First-principles data

1. Ag2InF5 (No. 63): r2SCAN meta-GGA dNN(In–F) 2.04 Å, dNN(Ag–F) 2.32 Å
2. Rh6CuZn5 (No. 71): r2SCAN meta-GGA dNN(Rh–Cu) 2.57 Å, dNN(Rh–Zn) 2.57 Å
3. KNiRhBr6 (No. 149): r2SCAN+U+rVV10 dNN(Rh–Br) 2.49 Å, dNN(Ni–Br) 2.55 Å, dNN(K–Br) 3.21 Å
4. Ca3Cu7Zn2 (No. 166): r2SCAN meta-GGA dNN(Cu–Zn) 2.51 Å, shortest Cu–Cu bond length 2.56 Å, dNN(Ca–Cu) 3.00 Å, dNN(Ca–Zn) 3.00 Å